First-principles data

With rev-vdW-DF2 on r2SCAN+rVV10 geometries, we obtain for one CO2 molecule in porous organosilicate glass (SiCOH) with two methyl groups to three Si (modelled as Si27C18O45H54) (at one cell's lowest site, centred 2.71 Å from the nearest atom of the undisturbed glass, closest contact O to H 2.76 Å) (remark: not checked against measurements; the glass is a bond-switching model) a solution energy (from the free gas, negative if bound) of -0.36 eV.